La₂PdCuGe₂ in P6̄m2, #187, neutral copper vacancy (V_Cu), 24-atom host supercell, chemical potentials taken from the elemental phases
functional: optB88-vdW
remark: doubtful: it includes the strain energy of another functional's geometry
formation energy E_f: 1.06 eV

Zr₃PdZn₈ in Cm, #8, neutral zinc vacancy (V_Zn) (site 1 of 4), 36-atom host supercell, chemical potentials taken from the elemental phases
functional: DFT (LDA)
remark: doubtful: it includes the strain energy of another functional's geometry
formation energy E_f: 1.59 eV

CoPdAs6 in C2/m, neutral Pd vacancy, 32-atom cell, from the pure elements
functional: AM05
remark: doubtful: it includes the strain energy of another functional's geometry
formation energy E_f: 2.07 eV

Sc₄IrZn₃ in P4/mmm, #123, neutral iridium vacancy (V_Ir), 32-atom host supercell, chemical potentials taken from the elemental phases
functional: rev-vdW-DF2
remark: doubtful: it includes the strain energy of another functional's geometry
formation energy E_f: 2.96 eV

ordered In₂.₅Ga₀.₅S₄ in I4̄, #82, neutral indium vacancy (V_In) (6-fold site), 28-atom host supercell, chemical potentials taken from the elemental phases
functional: MACE-MPA-0 (machine-learned potential)
formation energy E_f: 0.12 eV

AgSbTe₂ in P3̄m1, #164, neutral silver on the antimony site (Ag_Sb) (site 1 of 2), 36-atom host supercell, chemical potentials taken from the elemental phases
functional: MACE-MPA-0 (machine-learned potential)
formation energy E_f: -0.36 eV

Co₃Ni₅ in P2/m, #10, neutral cobalt on the nickel site (Co_Ni) (site 1 of 3), 32-atom simulation cell, Ni-rich chemical potentials
functional: PET-OMat-S (machine-learned potential)
formation energy E_f: 0.01 eV

Ti6V7 in R-3m, neutral Ti vacancy (14-fold site), 52-atom cell, V-rich
functional: DFT-PBEsol
formation energy E_f: 2.21 eV

Ta₂CoAl₃ in P6₃/mmc, #194, neutral oxygen at an interstitial site (Oᵢ), 36-atom host supercell, chemical potentials taken from the elemental phases
functional: DFT-HSE06
remark: doubtful: it includes the strain energy of another functional's geometry
formation energy E_f: -1.74 eV

CsRbTe₃ in Cc, #9, neutral tellurium vacancy (V_Te) (site 3 of 3), 30-atom host supercell, chemical potentials taken from the elemental phases
functional: DFT-HSE06
remark: doubtful: it includes the strain energy of another functional's geometry
formation energy E_f: 0.49 eV

ordered PbS₀.₆₂₅Se₀.₃₇₅ in P1̄, #2, neutral selenium on the lead site (Se_Pb) (site 4 of 4), 32-atom host supercell, chemical potentials taken from the elemental phases
functional: optB86b-vdW
remark: doubtful: it includes the strain energy of another functional's geometry
formation energy E_f: 2.45 eV

SnGe₆STe₆ in Cm, #8, neutral tellurium on the germanium site (Te_Ge) (site 5 of 6), 42-atom host supercell, chemical potentials taken from the elemental phases
functional: DFT-PBEsol
formation energy E_f: 1.21 eV

CdZnSnSe4 in I-4, neutral O interstitial, 35-atom cell, from the pure elements
functional: r2SCAN+D3(BJ)-ATM
formation energy E_f: -0.22 eV

Ga₆P₂AsSb₃ in P1, #1, neutral gallium vacancy (V_Ga) (site 3 of 6), 24-atom host supercell, chemical potentials taken from the elemental phases
functional: DFT-r2SCAN
remark: doubtful
formation energy E_f: 2.75 eV

MgMn₂P₂O₈F₂ in P1, #1, neutral fluorine vacancy (V_F) (next to 1 Mg and 1 Mn), 30-atom host supercell, chemical potentials taken from the elemental phases
functional: DFT-PBEsol
formation energy E_f: 4.18 eV

Cu₅Ge in Cmmm, #65, neutral copper on the germanium site (Cu_Ge), 36-atom simulation cell, Ge-rich chemical potentials
functional: DFT-r2SCAN
formation energy E_f: -0.12 eV

Y₂Ir₄Ge₃Si in P4̄m2, #115, neutral iridium vacancy (V_Ir) (site 1 of 3), 30-atom host supercell, chemical potentials taken from the elemental phases
functional: DFT-PBEsol
formation energy E_f: 1.47 eV

Cs4Ag2PBi in Amm2, neutral Cs interstitial, 32-atom cell, from the pure elements
functional: DFT-r2SCAN
remark: doubtful
formation energy E_f: 1.90 eV

In₅P₃AsSb in Cm, #8, neutral oxygen at an interstitial site (Oᵢ), 30-atom host supercell, chemical potentials taken from the elemental phases
functional: r2SCAN+D3(BJ)
formation energy E_f: -1.47 eV

Sc₃MnAl₃Si₂ in P31m, #157, neutral silicon on the aluminum site (Si_Al), 27-atom host supercell, chemical potentials taken from the elemental phases
functional: GAM
remark: not the ground state; doubtful: it includes the strain energy of another functional's geometry
formation energy E_f: -0.16 eV

MgZn₅S₅Se in Pm, #6, neutral sulfur vacancy (V_S) (site 3 of 5), 24-atom host supercell, chemical potentials taken from the elemental phases
functional: DFT-HSE06
formation energy E_f: 4.13 eV

Ti5Ga2N3 in R-3m, neutral Ti vacancy (site 3 of 3), 40-atom cell, from the pure elements
functional: DFT-HSE06
remark: doubtful: it includes the strain energy of another functional's geometry
formation energy E_f: 2.89 eV

Mg7In in C2/m, neutral In-on-Mg antisite (next to 12 Mg), 32-atom cell, In-rich
functional: mBEEF
remark: doubtful: it includes the strain energy of another functional's geometry
formation energy E_f: -0.64 eV

MgHf₃Pd₄ in P4/mmm, #123, neutral hafnium vacancy (V_Hf) (site 1 of 3), 32-atom host supercell, chemical potentials taken from the elemental phases
functional: MACE-MPA-0 (machine-learned potential)
formation energy E_f: 1.78 eV